Pt-Ru-Al compound PtRu5Al6 [Cmmm]; MS0; density of states N(E) averaged over approximately E_F ± 0.4 eV: 0.544 states/eV per atom
RuFeLaBaO6 [P-421m]; mBEEF; density of states N(E) averaged over approximately E_F ± 0.4 eV: 0.234 states/eV per atom; spin polarization near the Fermi level: -64.21 %; largest atomic spin magnetic moment: 3.945 μ_B
zirconium iron phosphide (ZrFe6P4) [P-6m2]; TASK; density of states N(E) averaged over approximately E_F ± 0.4 eV: 0.580 states/eV per atom
Pd-Au-Sn compound Pd9AuSn2 [P-3m1], cell parameters taken from Ni9AuSn2; HSE12s; density of states N(E) averaged over approximately E_F ± 0.4 eV: 0.257 states/eV per atom
hafnium niobium oxide (Hf3NbO8) [Cmmm], uniaxial strain ε = +1% along [001]; r²SCAN (remark: doubtful: a missing or small moment may come from starting with too little spin, or none); density of states N(E) averaged over approximately E_F ± 0.4 eV: 0.408 states/eV per atom
TaCoNiGa [F-43m]; HSE06; density of states N(E) averaged over approximately E_F ± 0.4 eV: 0.632 states/eV per atom
Co-Ag-Au compound CoAgAu5 [R3m], ferromagnetic; PBEsol; density of states N(E) averaged over approximately E_F ± 0.4 eV: 0.583 states/eV per atom; spin polarization near the Fermi level: -51.31 %; largest atomic spin magnetic moment: 1.834 μ_B
hafnium zirconium tin selenide (HfZrSn2Se8) [P-1]; rev-vdW-DF2; density of states N(E) averaged over approximately E_F ± 0.4 eV: 0.307 states/eV per atom